Simulation summary

Task: estimate the PBE result for γ-platinum dibismuthide (ε_biax = -2% in the (0001) plane) (remark: doubtful).
Answer: E(ε) − E(0) 7.020 meV per atom

Task: estimate the r2SCAN result for rutile iron(II) fluoride.
Answer: bulk modulus B 113 GPa
When it is measured, the bulk modulus is 100 GPa (rutile, single crystal, 298 K, isothermal, high-pressure X-ray diffraction).

Task: estimate the MACE-MPA-0 (machine-learned potential) result for ordered Cd0.2Zn0.8Se in R3m (ε_biax = -1.5% in the (0001) plane).
Answer: atomic volume 24.4 Å3/atom

Q: What does LAK give for InAg2 in P6_3/mmc (remark: doubtful: it includes the strain energy of another functional's geometry)?
A: The formation energy from the elements is 0.05 eV/atom.

Task: estimate the MACE-MPA-0 (machine-learned potential) result for Mg3Zn2Se5 in Immm (remark: without LO-TO splitting).
Answer: top zone-centre optical mode 262 cm^-1

Task: estimate the PBE result for W2ZnCdO8 in P2 (ε_biax = -0.8% in the (100) plane).
Answer: computed Eg^dir 2.928 eV

Task: estimate the PBE result for La2PN in P4/mmm.
Answer: elastic constant C44 45.42 GPa, Voigt-Reuss-Hill Poisson ratio ν_VRH 0.244, polycrystalline longitudinal sound velocity 5.264 km s⁻¹, vt (polycrystal) 3.065 km s⁻¹ and Debye temperature from elastic constants 353.3 K

Task: estimate the PBE result for NbLi2SbO6 in R-3.
Answer: computed Eg^dir 3.131 eV

Q: What does PBE give for NiPt2Fe in Cmmm (ε_biax = +1% in the (001) plane)?
A: The density of states within about 0.4 eV of the Fermi energy is 1.138 states/eV per atom and the largest on-site spin moment is 3.080 μ_B.

Q: What does r2SCAN+rVV10 give for γ-TiAl in P4/mmm?
A: The elastic constant C13 is 89.02 GPa, the elastic constant C33 is 186.9 GPa and the elastic constant C44 is 126.9 GPa.

Task: estimate the PBE result for ordered In0.5Ga0.5N in P3m1.
Answer: atomic volume 13.9 Å3/atom

Q: What does PW91 give for Zr5CN4 in R-3m (external pressure of 6 GPa)?
A: The density of states within about 0.2 eV of the Fermi energy is 0.321 states/eV per atom.

Q: What does WC give for a sheet of NiO2 (+3% biaxial strain in its plane)?
A: The lowest optical phonon frequency at Γ (imaginary shown as negative) is 469.6 cm^-1.

Task: estimate the PBE result for simple cubic bismuth.
Answer: bulk modulus B 47 GPa
As measured, Bi (R-3m) has a bulk modulus of 31.5 GPa (300 K).

Task: estimate the PBEsol result for AlCrB3 in Cm (ε_biax = -2% in the (001) plane).
Answer: computed electronic band gap 0.00 eV

Q: What does mBJ give for ZnGeO2 in P4mm (external pressure of 1 GPa)?
A: The computed Eg^dir is 2.457 eV.

Task: estimate the r2SCAN result for TiZrHf2O8 in Pmm2 (external pressure of 4.5 GPa).
Answer: hole effective mass (harmonic mean over directions) 1.600 m_e

Task: estimate the revPBE result for Pd2Ge in P6_3/mmc (external pressure of 12 GPa).
Answer: atomic volume 14.7 Å3/atom

Task: estimate the PET-MAD-S 1.6 (machine-learned potential) result for ordered SnS1.25Se0.75 in Cm.
Answer: lowest optical phonon frequency at Γ (imaginary shown as negative) 57.90 cm^-1

Q: What does optB88-vdW give for scheelite-type AgTcO4 in I41/a (+3% uniaxial strain along [001], other dimensions held)?
A: The average electron effective mass is 1.06 m_e.

Q: What does SevenNet-l3i5 (machine-learned potential) give for AlIn4SbAs4 in Cm?
A: The atomic volume is 29.7 Å3/atom.

Task: estimate the PET-OMAD-S (machine-learned potential) result for ordered Mg0.2Zn0.8O in C2/m (uniaxially strained by +0.75% along [001]).
Answer: E(ε) − E(0) 0.406 meV per atom and stress along the uniaxial loading direction (positive for tension) 1.829 GPa

Task: estimate the PBEsol result for zirconium diselenide in P2_1/c.
Answer: atomic volume 22.7 Å3/atom

Task: estimate the PET-OMAD-S (machine-learned potential) result for NiMgH2 in P4/mmm (ε_biax = +1% in the (001) plane).
Answer: E(ε) − E(0) 1.112 meV per atom and average in-plane stress (σxx + σyy)/2 (tensile > 0) 2.229 GPa